First-principles data

Calculations on orthorhombic IrMnO4 (space group Cmmm) with r2SCAN yield a density of 8.56 g/cc, a ΔE vs. competing phases of 35 meV per atom, a cohesive energy of the solid of 5.06 eV/atom and a N(EF) of 0.26 per eV per atom.

Calculations on SnAsBr (space group I41/a) with r2SCAN+rVV10 yield a modulus of rigidity (G) of 8 GPa and a tensile modulus of 20 GPa.

With r2SCAN, we obtain for CuAlTe2 (space group I-42d) an ε∞ (r2SCAN) of 8.58.

With r2SCAN, we obtain for triclinic HfBa2S5 (space group P-1) an enthalpy of formation of -1.9 eV/atom.

Calculations on monoclinic Al2InScO6 (space group P21/m) with r2SCAN yield a density of 4.47 g/cc, a ΔE vs. competing phases of 35 meV per atom and a cohesive energy of the solid of 6.11 eV/atom.

Calculations on monoclinic BiSrO3 (space group P21/c) with an optimally tuned hybrid with spin-orbit coupling yield a theoretical electronic band gap of 1.2 eV.

With r2SCAN, we obtain for monoclinic Bi3CsO5 (space group P21/c) an enthalpy of formation of -1.4 eV/atom.

Calculations on tetragonal Hf7Te8 (space group P4mm) with r2SCAN+D4 yield a theoretical electronic band gap of 0.0 eV.

Calculations on the (01-12) trigonal Ag2Ca4NaTe6 surface (space group P-3m1) with r2SCAN yield an E_surf of 0.4 J/m².

With r2SCAN+rVV10, we obtain for the (100) cubic K3SbSe3 surface (space group P213) an E_surf of 0.3 J/m².

Calculations on orthorhombic InNaGeSe4 (space group Pnma) with r2SCAN+rVV10 yield a density of 4.63 g/cc, a ΔE vs. competing phases of 5 meV per atom and a cohesive energy of the solid of 3.37 eV/atom.

Calculations on alpha-W2HfO8 with PBEsol yield an enthalpy of formation of -2.5 eV/atom.